First-principles data

formula, method, remark, hopping rate per path in the easiest direction at 25 °C [s⁻¹], hopping rate per path in the easiest direction at 100 °C [s⁻¹], hopping rate per path in the easiest direction at 250 °C [s⁻¹], hopping rate per path in the easiest direction at 400 °C [s⁻¹]
a single Pd adatom on two layers of pseudomorphic Pd on W(110), transition-state theory on RPBE with r2SCAN+rVV10's prefactor, not checked against measurements; the added element's arrangement is assumed, 620000, 1.3e+07, 4.5e+08, 3.2e+09
a single Mn adatom on Al(111) under 1.5% of biaxial tension, transition-state theory on r2SCAN+rVV10, "not checked against measurements; only a scale, as the barrier is under 3 kT", 4.2e+11, 6e+11, 8.8e+11, 1.1e+12